DFT results

| Crystal | System | Method | Remark | Result |
|---|---|---|---|---|
| nitrogen vacancy near the Al$_2$O$_3$/GaN(0001) interface | in the GaN, 1.5 Å away from interface 1 with Al$_2$O$_3$, gallium face (0001) | r²SCAN | one site in one model; one charge is only metastable; the defect moves or rebonds away from this site; includes a wider rearrangement of the stack; the same calculation in HSE06 missed its lab check | (+1/0) charge transition level above the VBM of GaN 3.20 eV; (+1/-1) charge transition level above the VBM of GaN 2.68 eV |
| V_O near the interfaces of SiO$_2$ on polar-terminated GaN | interface 2, GaN (000$\bar{1}$) (N face)/amorphous SiO$_2$, d = 1.4 Å into the SiO$_2$, site bonded to 2 Si atoms | TASK | one site in one model; one charge is only metastable; includes a wider rearrangement of the stack; not converged with the cell's size; the same calculation in HSE06 missed its lab check | (+2/+1) charge transition level above the VBM of GaN 3.51 eV |
| V_N near the interfaces of Si$_3$N$_4$ on polar-terminated GaN | interface 2: N-polar GaN(000$\bar{1}$) against Si$_3$N$_4$, site 6.0 Å into GaN with 4 Ga neighbours | r²SCAN | one site in one model; one charge is only metastable; the same calculation in HSE06 missed its lab check | (+1/0) charge transition level above the VBM of GaN 2.42 eV; (0/-1) charge transition level above the VBM of GaN 2.60 eV |